Calculated properties

We ran DFT (r2SCAN) on LiMnNp2O8 in No. 65 and found that its heat of formation is -2.70 eV/atom.